DFT results

According to r²SCAN, Fe5Zn2Al [I4/mmm] has a net moment of 1.58 μB/atom. At the r²SCAN level, LiTiCoH6 [F-43m] shows a net moment of 0.22 μB/atom. At the r²SCAN+U level, Rb6PuO6 [R-3] shows a net moment of 0.15 μB/atom. At the r²SCAN level, VFePt2 [P4/mmm] shows a net moment of 0.24 μB/atom. At the r²SCAN level, Sc3InAl [Cmcm] shows a net moment of 0.03 μB/atom. At the r²SCAN+rVV10 level, PdUSe4 [P2/m] shows a net moment of 0.00 μB/atom. At the r²SCAN level, YMn6Al6 [Imm2] shows a net moment of 0.00 μB/atom. At the r²SCAN level, Np3AmO8 [R-3m] shows a net moment of 1.17 μB/atom. At the r²SCAN+U level, VP2O7 [P2_1/c] shows a net moment of 0.00 μB/atom. At the r²SCAN level, TiTaNbW [Cmm2] shows a net moment of 0.00 μB/atom. According to r²SCAN+U+rVV10, MgMnSnCl6 [P-31c] has a net moment of 0.00 μB/atom. According to r²SCAN, Ti3FeNi2 [Cmmm] has a net moment of 0.00 μB/atom. According to r²SCAN, Rh2Pt4Cu3 [C2/m] has a net moment of 0.00 μB/atom. According to r²SCAN+U, CaFe2O4 [Fd-3m] has a net moment of 0.00 μB/atom. According to r²SCAN, Rh2IrO6 [P4_2/mnm] has a net moment of 0.06 μB/atom. At the r²SCAN+rVV10 level, Ag3NpI2Cl6 [C2/m] shows a net moment of 0.18 μB/atom.